Simulation summary

Formula  Symmetry  Case  Theory  Remark  Result
CuAgHgSnS4  I-4, No. 82  (001) biaxial strain, ε_∥ = +2.25%, ε_⊥ = 0  PET-MAD-S 1.6 (machine-learned potential)  -  lowest zone-center optical phonon frequency (negative if imaginary) 39.00 cm⁻¹
cubic inverse perovskite Sr3GeO  -  constrained to the Sr3SnO lattice  SevenNet-l3i5 (machine-learned potential)  -  lowest zone-center optical phonon frequency (negative if imaginary) 47.21 cm⁻¹
ordered Ge0.5Sn0.5PbC  I-4m2, No. 119  -  PBEsol  -  lowest zone-center optical phonon frequency (negative if imaginary) 38.04 cm⁻¹
Sc2Mn3Ir  R-3m, No. 166  -  r2SCAN  doubtful: it relaxed to a cell whose proportions differ from the given one's by over 8%  lowest zone-center optical phonon frequency (negative if imaginary) 78.66 cm⁻¹
ordered Ag2Si0.5Ge0.5S3  Cm, No. 8  -  MACE-MPA-0 (machine-learned potential)  -  lowest zone-center optical phonon frequency (negative if imaginary) 21.70 cm⁻¹
Al4N3P  P-43m, No. 215  -  r2SCAN  -  lowest zone-center optical phonon frequency (negative if imaginary) 255.2 cm⁻¹; directionally averaged lattice thermal conductivity κ_L at 300 K 71.00 W/(m·K); Tr(κ_L)/3 at 300 K with zero isotopic mass variance 71.02 W/(m·K)
K3MgZnBiO6  C2, No. 5  -  HSE06  -  lowest zone-center optical phonon frequency (negative if imaginary) 104.0 cm⁻¹
ordered Cd0.8Zn0.2Te  R3m, No. 160  -  PBEsol  -  lowest zone-center optical phonon frequency (negative if imaginary) 21.48 cm⁻¹